Simulation summary

When Ga-site Sn (Sn_Ga) (11-fold site) in YZnGa5 [No. 123] (1 in 20) is calculated with WC, the density of states within about 0.4 eV of the Fermi level is 0.365 states/eV per atom.
When Si-site Be (Be_Si) (12-fold site) in TiSi2 [No. 15] (1 in 20) is calculated with DFT-PBEsol, the density of states within about 0.4 eV of the Fermi level is 0.263 states/eV per atom.
We ran DFT-HSE06 on As-site Sb (Sb_As) in VPd5As [No. 123] (1 in 4) and found that its density of states within about 0.4 eV of the Fermi level is 0.250 states/eV per atom, its spin polarisation near the Fermi level is 32.67 %, its net spin moment of the cell is 8.297 μB and its largest spin moment on one atom is 2.018 μB.
When Co-site Si (Si_Co) in L12 TaCo3 (1 in 24) is calculated with DFT-r2SCAN, the density of states within about 0.4 eV of the Fermi level is 0.720 states/eV per atom.